compound  symmetry  system  theory  result
Pb2SSe2Sn2Te  P4/mmm  (1,1) superlattice  DFT-r2SCAN  calculated density 6.923 g/cm³; average nearest-neighbor distance ⟨dNN⟩ 2.995 Å; lattice parameter a 4.348 Å; lattice parameter c 12.30 Å; average distance from S to its 6 nearest neighbors 3.019 Å; average distance from Te to its 6 nearest neighbors 3.130 Å
CsKP2Sn2  P3m1  (2,2) superlattice  DFT-r2SCAN  calculated density 4.117 g/cm³; average nearest-neighbor distance ⟨dNN⟩ 2.883 Å; lattice parameter a 4.050 Å; lattice parameter c 26.76 Å; average distance from K to its 3 nearest neighbors 3.223 Å; average distance from Cs to its 3 nearest neighbors 3.473 Å